| formula | space group | functional | result |
|---|---|---|---|
| tetragonal Rh-Ga-Al compound Rh₃GaAl₂ | P4/mmm | r²SCAN | field gradient Vzz (Ga) -0.86 ×10²¹ V/m²; field gradient's asymmetry (Ga) 0.00; quadrupole coupling size (Ga) 3.56 MHz; highest NQR line (Ga) 1.78 MHz; field gradient Vzz (Al) 0.15 ×10²¹ V/m²; field gradient's asymmetry (Al) 0.00 |
| cubic Tl₂Pd₂O₇ (thallium palladium oxide) | Fd3̄m | r²SCAN | field gradient Vzz (Tl) -20.0 ×10²¹ V/m²; field gradient's asymmetry (Tl) 0.00 |